First-principles data

[r²SCAN] La6Sn3N2 [I4/mmm, no. 139]: calculated Eg = 0.0 eV
[r²SCAN] Ti2Al3Co3 [R-3m]: bulk elastic modulus = 159 GPa
[GGA-PBEsol] UFe3B2 [P6/mmm, no. 191], biaxially strained by +4.5% in the (0001) plane, cell otherwise fixed (remark: without LO-TO splitting): highest Γ-point phonon frequency = 623 1/cm
[rev-vdW-DF2] Mo2V2STe7 [P3m1], +1% uniaxial strain along [0001]: mean transverse normal strain = -0.092 %
[LDA] Ca2Zr2N5 [P4/mmm, no. 123], same cell size and shape as Ba2Zr2N5: density of states within about 0.2 eV of the Fermi energy = 0.581 states/eV per atom
[GGA-PBEsol] La2FeIr4Ga3 [P-4m2, no. 115] (remark: not the ground state): net spin moment = 0.3 μB per atom
[r2SCAN+D3(BJ)] C3I3N3 [R-3c, no. 167], P = 3 GPa: electron effective mass m* = 0.92 m_0
[GGA-PBEsol] nickel monosilicide [Pmmm, no. 47]: density of states within about 0.4 eV of the Fermi energy = 0.405 states/eV per atom, relative energy E_rel (reference: Pmmn ordering) = 160.9 meV/atom
[GGA-PBEsol] Cr3NbHf2N6 [P3m1], at 10 GPa: net spin moment = 0.6 μB per atom
[GGA-PBEsol] Hf3C2Sb [P6_3/mmc, no. 194]: volume per atom = 15 A^3/atom
[mTASK] Cs2LiCrH6 [P-3m1, no. 164], same cell size and shape as Rb2LiCrH6: highest spin moment of any atom = 3.277 μB
[GGA-PBEsol] CoFe [R-3m]: E_form = 0.1 eV atom⁻¹
[HSE06] CsBe4Sb3 [P4/mmm, no. 123] (remark: doubtful): calculated smallest direct gap = 0.227 eV
[GGA-PBEsol] TaVO4 [Pmn2_1, no. 31]: net spin moment = 0.3 μB per atom
[r²SCAN] Zr4N3 [Cmmm, no. 65], -1.2% isotropic strain within the (001) plane: density of states within about 0.2 eV of the Fermi energy = 0.372 states/eV per atom, energy difference ΔE with respect to the unstrained lattice = 5.652 meV/atom, mean in-plane normal stress in the tension-positive convention = -5.172 GPa
[r2SCAN+D3(BJ)] TaPt2S3Se3 [Cm, no. 8]: cell length a = 12.94 Å, length of lattice vector b = 3.552 Å, c-axis lattice parameter = 8.377 Å, theoretical density = 8.095 g/cm^3, average nearest-neighbour interatomic distance = 2.426 Å, lattice angle β of the conventional cell = 105.5 degrees
[HSE06] Mg2RhAl3 [R-3m]: bulk elastic modulus = 99 GPa
[r²SCAN] MoIr [R-3m, no. 166] (remark: doubtful: two programs disagree under PBEsol): index of refraction at 589 nm = 3.994, extinction coefficient at 589 nm = 4.868, extinction coefficient at 193 nm = 2.879
[r²SCAN] V4ZnAlC2 [P-6m2, no. 187]: volume per atom = 12 A^3/atom
[LDA] Ag2Sb2MnTe6 [C2/m, no. 12]: net spin moment = 0.3 μB per atom
[r2SCAN+D3(BJ)] V3S5Se [P3m1, no. 156]: theoretical density = 4.076 g/cm^3, average nearest-neighbour interatomic distance = 2.366 Å, cell length a = 3.195 Å, c-axis lattice parameter = 18.07 Å, mean V-site bond distance (CN = 6) = 2.374 Å
[r²SCAN] SrPb2Te2Se [Immm]: bulk elastic modulus = 42 GPa
[LDA] Sr2CoAsO6 [I4/m] (remark: not the ground state): net spin moment = 0.4 μB per atom
[MACE-MPA-0 (machine-learned potential)] ordered CrSb0.25P1.75 [P1, no. 1], P = 5 GPa: volume per atom = 13 A^3/atom